DFT results

| Formula | Space group | Case | Method | Remark | Result |
|---|---|---|---|---|---|
| zinc aluminum selenide | P-42m | neutral Al vacancy, supercell of 56 atoms | HSE12 | - | computed HOMO-LUMO energy gap ΔEHL 1.718 eV; net μ_spin per cell 1 μ_B; maximum local spin moment 0.300 μ_B |
| Ge2Sb4S3Te5 | Cm | Se replacing S (site 1 of 3), 1/9 substitution | HSE06 | - | computed HOMO-LUMO energy gap ΔEHL 0.109 eV |
| yttrium zinc selenide Y4ZnSe3 | Pm-3m | neutral Zn vacancy, supercell of 32 atoms | mBJ | - | computed HOMO-LUMO energy gap ΔEHL 0.000 eV |
| MoOCl3 | C2 | neutral O vacancy, 30-atom cell | SCAN0 | - | computed HOMO-LUMO energy gap ΔEHL 2.191 eV; net μ_spin per cell 8 μ_B; maximum local spin moment 2.023 μ_B |
| wolframite-type zinc tungstate | - | La replacing W, 1/4 substitution | HLE16 | - | computed HOMO-LUMO energy gap ΔEHL 0.000 eV |
| SnS2 | R-3m | W substituting for Sn (site 1 of 2), 1 in 12 | rVV10 | - | computed HOMO-LUMO energy gap ΔEHL 0.000 eV |
| kesterite-type CZTSe | - | Te replacing Cu (site 1 of 2), 1/8 substitution | HSE06 | doubtful: a missing or small moment may come from starting with too little spin, or none | computed HOMO-LUMO energy gap ΔEHL 0.000 eV |
| yttrium ruthenium oxide Y5Ru2O12 | C2/m | - | AM05 | - | computed HOMO-LUMO energy gap ΔEHL 0.000 eV |
| scandium aluminum niobium oxide ScAlNb2O8 | Cm | neutral Nb vacancy (5-fold site), supercell of 36 atoms | HSE06 | - | computed HOMO-LUMO energy gap ΔEHL 2.205 eV; net μ_spin per cell 5 μ_B; maximum local spin moment 1.451 μ_B |
| intermetallic YCu4In | F-43m | Ge replacing In, 1/8 substitution | r²SCAN | - | computed HOMO-LUMO energy gap ΔEHL 0.000 eV |
| Mo3VSeTe7 | P3m1 | neutral Mo vacancy (site 2 of 3), supercell of 36 atoms | r²SCAN+rVV10 | doubtful: the moment doesn't fit the electron count, so bands are partly filled on this k-mesh | computed HOMO-LUMO energy gap ΔEHL 0.000 eV |
| Sn2Si5CGe6 | P1 | neutral Si vacancy (site 5 of 5), supercell of 28 atoms | HSE06 | - | computed HOMO-LUMO energy gap ΔEHL 0.000 eV |